When interstitial chlorine in low-density amorphous InGaZnO4 (5.24 g/cm³) (charge -1, as a chloride ion, with Cl bonded to Zn at 2.41 Å, In at 2.63 Å) is calculated with r²SCAN (remark: a learned potential made the glass), the highest harmonic wavenumber of the defect's atoms, with the host held is 237 cm-1 and the Bader charge of that Cl is -0.68 e.

We ran LAK + Boltzmann transport with a constant mean free path on tetragonal Ga3 Ti2 in #83 (at the r2SCAN equilibrium geometry) (remark: not checked against measurements) and found that its transverse orbital magnetoresistance Δρ/ρ (averaged over three axes, with field times mean free path at 100 T nm) is 1.9 %, its transverse orbital magnetoresistance Δρ/ρ (averaged over three axes, with field times mean free path at 1000 T nm) is 55 %, its longitudinal orbital magnetoresistance Δρ/ρ (averaged over three axes, with field times mean free path at 100 T nm) is 0.70 % and its longitudinal orbital magnetoresistance Δρ/ρ (averaged over three axes, with field times mean free path at 1000 T nm) is 18 %.

When gaseous CuFCl (name: chlorofluorocopper) is calculated with ωB97X-D3(BJ), the harmonic wavenumber (mode 1 of 4 in ascending order) is 106 cm-1, the harmonic wavenumber (mode 2 of 4 in ascending order) is 110 cm-1, the harmonic wavenumber (mode 3 of 4 in ascending order) is 418 cm-1 and the harmonic wavenumber (mode 4 of 4 in ascending order) is 689 cm-1.

When the Ni_Si substitutional defect at the (011) twin boundary of MnP-type NiSi (solute coverage 1.51 atoms/nm²) is calculated with r²SCAN (remark: the solute's site lies off the boundary plane), the shortest Ni-Si distance is 2.34 Å, the shortest Ni-Ni distance is 2.34 Å, the Bader charge of the Ni solute is -0.15 e and the expansion normal to the boundary, relative to the clean one is -0.07 Å.

We ran optB88-vdW//rev-vdW-DF2 on the reaction AlH3(N(CH3)3)* → AlH3* + N(CH3)3* on Al/Ni-terminated NiAl(110) precovered with 22.4 Ni per nm² (cell cross-section 0.94 nm^2) (remark: the same calculation in rev-vdW-DF2 missed its lab check on clean surfaces' barriers; the barrier may be far too high, as the path may not begin at the reactant's lowest pose; only an estimate, as no saddle converged) and found that its energy of the transition state relative to the gas-phase reactant is -1.98 eV.

When CoCp(CO)2 adsorbed on bare Ir(111) (associative (non-dissociative) adsorption at 0.98 nm⁻²) is calculated with r2SCAN+rVV10 (remark: partly dissociated, with a bond stretched by over 18%; at best metastable, as a reacted form is lower in r2SCAN+rVV10), the shortest bond from adsorbate Co to surface Ir is 2.50 Å, the shortest bond from adsorbate C to surface Ir is 1.91 Å, the shortest bond from adsorbate O to surface Ir is 2.19 Å, the largest change in Co-C bond length on adsorption is 0.316 Å, the largest change in C-O bond length on adsorption is 0.115 Å and the largest change in C-C bond length on adsorption is 0.020 Å.

We ran r²SCAN on interstitial Ni paired with a substitutional Zn dopant in diamond cubic Si (M_tot = 2 μ_B at q = 0, M_tot = 1 μ_B at q = -1) (remark: the spin is unsure; such values missed their lab check) and found that its relaxation energy (charge 0, from the geometry of charge -1) is 0.08 eV, its Huang Rhys factor (charge 0, from the geometry of charge -1) is 4.3, its effective phonon energy (charge 0, along the 0/-1 configuration coordinate) is 18 meV, its relaxation energy (charge -1, from the geometry of charge 0) is 0.08 eV, its Huang Rhys factor (charge -1, from the geometry of charge 0) is 4.3 and its effective phonon energy (charge -1, along the 0/-1 configuration coordinate) is 18 meV.

We ran RPBE + transition-state theory with a kT/h prefactor on V_O defect in the interface region of GeO2 on Ge(001) (0.6 Å into the amorphous GeO2 from interface 1, total charge 0, reaction: Ge-Ge + HF → Ge-F + H-Ge) (remark: one path at one site in one model; the bonds that change differ from those named; may include a change elsewhere in the stack; not checked against measurements) and found that its log10 of the zero-point-corrected forward rate per second (at 125 °C) is 4.3 and its log10 of the zero-point-corrected forward rate per second (at 400 °C) is 8.1.

We ran rev-vdW-DF2//r2SCAN+rVV10 on the reaction [C2H3O2]* + Ru(EtCp)2 → EtCp* + [C2H3O2]Ru(EtCp)* (Ru(EtCp)2 = bis(ethylcyclopentadienyl)ruthenium) at a full inhibitor layer of acetic acid (bound by AcOH + OH* → C2H3O2* + H2O; 6.7 per nm²), less one molecule per cell, on amorphous HfO2 with 6.7 OH per nm² (1.19 nm² cell) (remark: not checked against measurements; from a constrained structure, not a true saddle; one patch of a glass that a learned potential made) and found that its transition-state energy (relative to the separated reactants) is 4.01 eV and its activation barrier (from the adsorbed state) is 4.61 eV.

When one Na atom on free-standing graphene with a single C vacancy under 2% biaxial tensile strain (at its landing site) is calculated with r2SCAN+rVV10, the Bader charge of Na is 0.89 e, the Hirshfeld moment of Na is 0.06 μB, the net spin moment is 3 μB and the shortest Na-C distance is 2.45 Å.

We ran r2SCAN+rVV10 on a free-standing wurtzite (P6_3mc) AlN(0001) slab with 6 cation layers (2×2 surface unit cell (33 Å²) with 2 each of NH2⁻ and H⁺ adsorbed on the positive and negative sides, respectively) (remark: not checked against measurements; unsure, as the film's gap is nearly or fully closed in r2SCAN+rVV10; rough) and found that its energy of a triplet state above the singlet is 3.7 eV.

When the gas-phase dissociative electron attachment e⁻ + AlCl2(dmp) → AlCl2 + dmp⁻ (dmp: 3-dimethylaminopropyl) is calculated with B2GP-PLYP-D3(BJ)//ωB97X-D3(BJ) (remark: not checked against measurements), the thermochemical threshold energy at 0 K is 4.82 eV.

We ran LDA on r2SCAN+rVV10 geometries on F_O at the 180° (100) domain wall in tetragonal PbTiO3 (SrTiO3-clamped a and b axes, net charge +1 on the defect, crystal coordinates (0, 0.5, 0.5) in the non-polar parent cell, defect density on the wall 1 per 65 Å², wall moving as a whole flat front) (remark: not checked against measurements; may not be converged with the cell's length) and found that its barrier for the same area of wall without the defect is 0.360 eV.

We ran HSE on a substitutional Ni dopant in diamond (C) (ground-state structure at each charge state q) and found that its change in formation energy at a hydrostatic volume change of -1.5% (charge +1, Fermi level at the valence band top) is 338 meV, its change in formation energy at a hydrostatic volume change of +1.5% (charge +1, Fermi level at the valence band top) is -330 meV, its change in formation energy at -2% biaxial strain in the (001) plane in the most favourable orientation (charge +1, Fermi level at the valence band top) is 775 meV, its change in formation energy at +2% biaxial strain in the (001) plane in the most favourable orientation (charge +1, Fermi level at the valence band top) is -649 meV, its change in formation energy at -1% strain under uniaxial stress along [110] in the most favourable orientation (charge +1, Fermi level at the valence band top) is 194 meV and its change in formation energy at +1% strain under uniaxial stress along [110] in the most favourable orientation (charge +1, Fermi level at the valence band top) is -240 meV.

We ran r2SCAN+rVV10 on Ca-substituted polar orthorhombic ZrO2 with Ca on 6.25% of cation sites and 3.12% of the O sites vacant to compensate it (unstressed, one Zr30Ca2O62 SQS, uniform polarization inversion, polar → tetragonal → reversed polar) (remark: not checked against measurements; the polar phase is strongly distorted; the tetragonal structure is distorted; the reversed state isn't stable) and found that its barrier to reach the tetragonal phase is 4.5 meV per formula unit.

When a vacancy of Al next to a vacancy of O in rhombohedral LaAlO3 in R-3c (in its lowest form at each charge) is calculated with HSE (remark: rough, as the host's stress is far from linear; not checked against measurements), the pressure coefficient of the transition level's height above the valence band (-1/-2) is 7 meV/GPa and the pressure coefficient of the transition level's depth below the conduction band (-1/-2) is -16 meV/GPa.

We ran ωB97M-V//ωB97X-D3(BJ) on the gas-phase dissociation AlMe3(thf)⁺ → AlMe2(thf)⁺ + CH3 (thf: tetrahydrofuran) (remark: not checked against measurements) and found that its dissociation energy at 0 K is 0.46 eV.

When the elementary step Hf(NH2)I2* → HfI2* + NH2* on HfN(100) with mixed Hf/N termination is calculated with rev-vdW-DF2 (remark: this method missed its lab check), the activation barrier from the adsorbed reactant is 1.10 eV.

We ran LAK ΔSCF on r2SCAN geometries on an O atom (neighbours Ga at 1.85 Å (which has 4 O), In at 2.14 Å (4 O), Zn at 2.14 Å (4 O), Zn at 2.16 Å (5 O); 2.4 Å from the defect) at an O vacancy (charge +2; the missing O was bonded to 1 In, 1 Ga and 2 Zn; nearest metals In at 2.4 Å, Zn at 2.5 Å, Zn at 2.8 Å, Ga at 3.0 Å and Ga at 3.3 Å) in a-InGaZnO (In:Ga:Zn = 1:3:2) (remark: not checked against measurements; a learned potential made the glass; without the cell's charged background, about 0.2 eV higher per unit of positive charge) and found that its core-level O 1s binding-energy shift (relative to its element's mean in the defect-free film) is 0.34 eV.

We ran rev-vdW-DF2 on Mo(NH3)F5* → Mo(NH2)F5* + H* on the Mo/N-terminated β-Mo2N(001) surface and found that its N-H distance in the transition state (breaking bond) is 1.63 Å, its magnitude of the transition state's imaginary frequency (rigid slab) is 1040 cm-1, its net Bader charge on the adsorbate in the transition state is -1.51 e and its zero-point correction to the forward barrier is -0.28 eV.

We ran PBEsol ΔSCF on HSE06 geometries on a Si atom (bonded to 4 O at 1.59 to 1.63 Å; 5.5 Å into the amorphous SiO2 from the interface at the C face (000-1) of 4H-SiC) in a stack of SiO2 on the {0001} faces of 4H-SiC (structural model 2) (remark: atoms' shifts narrowly missed their lab check; one small model of the interface; the frozen core made Si's shifts 12% too large in test molecules; includes this model's interface dipole) and found that its core-level Si 2p binding-energy shift (relative to the mean line inside the 4H-SiC) is 2.56 eV, its initial-state part of the Si 2p shift (relative to the mean line inside the 4H-SiC) is 0.96 eV and its final-state (screening) part of the Si 2p shift (relative to the mean line inside the 4H-SiC) is 1.60 eV.

We ran RPBE//PBE0-D3(BJ) on the gas-phase reaction Ru(PhEt)(chd) → Ru(chd) + PhEt (PhEt: ethylbenzene, chd: 1,3-cyclohexadiene) (remark: not checked against measurements) and found that its reaction enthalpy at 298 K is 222.5 kJ/mol.

When nitrogen on an arsenic site at an antiphase domain boundary lying on (110) in cubic Al1 As1 in #216 (with an in-plane translation away from the ideal structure, q = 0) is calculated with HSE06 on r2SCAN geometries (remark: not checked against measurements; the reference site may not be converged), the segregation energy (on the site nearest the fault plane, negative if bound) is 0.619 eV and the segregation energy (on the lowest site near the fault, negative if bound) is -0.325 eV.

When N on Se's site next to Ta on W's site in 2H-WSe2 in P63/mmc (2H polytype, at the measured lattice, charge -1, Cs symmetry, local vibrational mode: the highest of 4) is calculated with GGA-PBEsol, the harmonic wavenumber is 593 cm-1.